| Crystal | Space group | Functional | Result |
|---|---|---|---|
| tetragonal MgNi$_{5}$Ga$_{4}$ | P4/mmm, #123 | r2SCAN | interband contribution to ε$_{2}$ at 3 eV 7.2; interband contribution to ε$_{2}$ at 5 eV 9.1 |
| Y6Si2TeSe3 | C2/m | r²SCAN+rVV10 | interband contribution to ε$_{2}$ at 0.5 eV 5.9; interband contribution to ε$_{2}$ at 0.75 eV 11; interband contribution to ε$_{2}$ at 1 eV 5.6; interband contribution to ε$_{2}$ at 1.25 eV 6.6; interband contribution to ε$_{2}$ at 1.5 eV 8.2; interband contribution to ε$_{2}$ at 2 eV 8.2 |
| NiIr2Pt | I-4m2 | r2SCAN | interband contribution to ε$_{2}$ at 3 eV 16; interband contribution to ε$_{2}$ at 5 eV 6.6 |
| La2AgGa7 | P-4m2 | r2SCAN | interband contribution to ε$_{2}$ at 0.5 eV 89; interband contribution to ε$_{2}$ at 0.75 eV 63; interband contribution to ε$_{2}$ at 1 eV 47; interband contribution to ε$_{2}$ at 1.25 eV 42; interband contribution to ε$_{2}$ at 1.5 eV 34; interband contribution to ε$_{2}$ at 2 eV 29 |
| tetragonal Sc$_{5}$CoAl$_{4}$ | P4/mmm, #123 | r2SCAN | interband contribution to ε$_{2}$ at 0.5 eV 24; interband contribution to ε$_{2}$ at 0.75 eV 25; interband contribution to ε$_{2}$ at 1 eV 21; interband contribution to ε$_{2}$ at 1.25 eV 23; interband contribution to ε$_{2}$ at 1.5 eV 28; interband contribution to ε$_{2}$ at 2 eV 24 |
| tetragonal MgPdZn$_{2}$ | I4/mmm, #139 | r2SCAN | interband contribution to ε$_{2}$ at 0.5 eV 5.7; interband contribution to ε$_{2}$ at 0.75 eV 10; interband contribution to ε$_{2}$ at 1 eV 15; interband contribution to ε$_{2}$ at 1.25 eV 31; interband contribution to ε$_{2}$ at 1.5 eV 30; interband contribution to ε$_{2}$ at 2 eV 20 |
| TaNb14In | P4/mmm | r2SCAN | interband contribution to ε$_{2}$ at 0.5 eV 110; interband contribution to ε$_{2}$ at 0.75 eV 70; interband contribution to ε$_{2}$ at 1 eV 61; interband contribution to ε$_{2}$ at 1.25 eV 39; interband contribution to ε$_{2}$ at 1.5 eV 33; interband contribution to ε$_{2}$ at 2 eV 22 |
| PdAg2Au4 | Cmmm | r2SCAN | interband contribution to ε$_{2}$ at 3 eV 6.8; interband contribution to ε$_{2}$ at 5 eV 4.6 |